Calculated properties

HfO4Zr [Pc, monoclinic], aluminum–silicon complex (Al_Zr–Si_Hf), polar orthorhombic phase, alternating Hf and Zr (001) layers, charge state -1, C1 symmetry by PBEsol at r2SCAN's lattice → average distance between the defect Si and its 3 neighbouring O atoms in a supercell of 96 lattice sites sampled at a single k-point 1.769 Å
o-HfO2 [Pca2_1, orthorhombic], silicon–zirconium complex (Si_Hf–Zr_Hf), q = -1, point group C1 by HSE06 at r2SCAN's lattice → mean separation of the defect's silicon atom from 3 neighbouring oxygen atoms 1.687 Å